First-principles data

orthorhombic SiCO$_{4}$ [C222$_{1}$]; DFT (PBEsol); ΔE$_{f}$: -1.92 eV/atom